At the DFT-PBEsol level, the (110) surface plane of tetragonal Mg5Ag4Cu in P4/mmm (9.1 Å film) shows a D(E) averaged from about 0.2 eV below to about 0.2 eV above E_F of 0.415 states/eV per atom.
At the DFT-PBEsol level, the (100) surface plane of tetragonal Ti2Ag3 in P4/nmm (6.7 Å film) shows a D(E) averaged from about 0.2 eV below to about 0.2 eV above E_F of 1.020 states/eV per atom, a spin polarization near the Fermi level of 2.34 % and a largest atomic spin magnetic moment of 1.190 Bohr magnetons.
At the BEEF-vdW level, rhombohedral Ca3La2 in R-3m shows a D(E) averaged from about 0.2 eV below to about 0.2 eV above E_F of 1.438 states/eV per atom.
According to BEEF-vdW, monoclinic Ir2CoGe4 in C2/m has a D(E) averaged from about 0.2 eV below to about 0.2 eV above E_F of 0.448 states/eV per atom.
At the DFT-r2SCAN level, the (101) surface plane of tetragonal MoCuAl4 in P4/mmm (16.9 Å film) shows a D(E) averaged from about 0.2 eV below to about 0.2 eV above E_F of 0.549 states/eV per atom.
According to r²SCAN+D3(BJ), Ru2PtAl3 in Cmmm has a D(E) averaged from about 0.2 eV below to about 0.2 eV above E_F of 0.225 states/eV per atom.
At the DFT-r2SCAN level, the (010) surface plane of monoclinic V4W5 in C2/m (6.5 Å film) shows a D(E) averaged from about 0.2 eV below to about 0.2 eV above E_F of 1.070 states/eV per atom.
At the DFT-HSE06 level, the (10-10) surface of La3In2Ga in P-3m1 (4.7 Å film) shows a D(E) averaged from about 0.2 eV below to about 0.2 eV above E_F of 0.617 states/eV per atom.
At the r²SCAN+D3(BJ) level, rhombohedral Pt3TeSe5 in R3 shows a D(E) averaged from about 0.2 eV below to about 0.2 eV above E_F of 0.204 states/eV per atom.
According to DFT-r2SCAN, orthorhombic V3W3Cr2 in Immm has a D(E) averaged from about 0.2 eV below to about 0.2 eV above E_F of 0.573 states/eV per atom.
At the DFT-PBEsol level, orthorhombic CaAu2Zn5 in Immm shows a D(E) averaged from about 0.2 eV below to about 0.2 eV above E_F of 0.374 states/eV per atom, a VRH shear modulus G of 17.34 GPa, a polycrystalline Young's modulus (Hill) of 48.27 GPa, a ν_H of 0.391, a longitudinal wave velocity of the polycrystalline aggregate of 3.302 km/s and an aggregate shear-wave velocity V_S of 1.395 km/s.
According to BLYP, the (100) surface plane of tetragonal Ir2PdSi2 in P4/mbm (7.0 Å film) has a D(E) averaged from about 0.2 eV below to about 0.2 eV above E_F of 0.482 states/eV per atom.
According to optPBE-vdW, the (100) surface plane of monoclinic Hf2Ni2Zn3 in C2/m (8.2 Å film) has a D(E) averaged from about 0.2 eV below to about 0.2 eV above E_F of 0.800 states/eV per atom.
According to v2-sregTM, the (010) surface plane of orthorhombic PtPd5GeSi2 in Amm2 (11.2 Å film) has a D(E) averaged from about 0.2 eV below to about 0.2 eV above E_F of 0.267 states/eV per atom.
According to DFT-PBEsol, the (0001) surface plane of hexagonal AmCl3 (americium(III) chloride) in P63/m (4.1 Å film) (remark: doubtful) has a D(E) averaged from about 0.2 eV below to about 0.2 eV above E_F of 1.238 states/eV per atom and a spin polarization near the Fermi level of 100 %.
At the DFT-r2SCAN level, the (11-20) surface of PdCu in R-3m (9.4 Å film) (remark: doubtful) shows a D(E) averaged from about 0.2 eV below to about 0.2 eV above E_F of 0.406 states/eV per atom.
At the r²SCAN+rVV10 level, the (100) surface plane of tetragonal Ca6ZnAl in I4/mmm (5.3 Å film) (remark: doubtful) shows a D(E) averaged from about 0.2 eV below to about 0.2 eV above E_F of 0.821 states/eV per atom.
According to DFT-r2SCAN, a (100) film of Sc2Pt5Zn (about 8 Å thick (on the ordered crystal's own axes)) has a D(E) averaged from about 0.2 eV below to about 0.2 eV above E_F of 0.356 states/eV per atom.
At the HISS level, a (110) film of Pt3Pd2 (about 8 Å thick ({100} on the underlying cubic axes), with Au for the outermost Pd) shows a D(E) averaged from about 0.2 eV below to about 0.2 eV above E_F of 0.768 states/eV per atom.
At the optPBE-vdW level, the (11-20) surface plane of hexagonal Mo2Ru3Ni in P-6m2 (8.2 Å film) shows a D(E) averaged from about 0.2 eV below to about 0.2 eV above E_F of 1.161 states/eV per atom, a spin polarization near the Fermi level of -5.03 % and a largest atomic spin magnetic moment of 0.246 Bohr magnetons.
At the DFT-HSE06 level, the (001) surface plane of tetragonal La5RuTe4 in I4/m (9.6 Å film) shows a D(E) averaged from about 0.2 eV below to about 0.2 eV above E_F of 0.401 states/eV per atom.
According to DFT-HSE06, tetragonal MnFe2PdNi2 in P4mm has a D(E) averaged from about 0.2 eV below to about 0.2 eV above E_F of 0.309 states/eV per atom, a spin polarization near the Fermi level of -37.86 % and a largest atomic spin magnetic moment of 4.055 Bohr magnetons.
At the DFT-r2SCAN level, tetragonal Ag4Sn in I4/m shows a D(E) averaged from about 0.2 eV below to about 0.2 eV above E_F of 0.257 states/eV per atom.
According to DFT-r2SCAN, the (100) surface plane of tetragonal LaPdGeN in P4/nmm (5.9 Å film) has a D(E) averaged from about 0.2 eV below to about 0.2 eV above E_F of 0.426 states/eV per atom.